Calculated properties

Within HSE06, AuHf2C (R3m, No. 160) (with the lattice vectors of Nb2AuC) is found to have a calculated E_gap of 0.00 eV.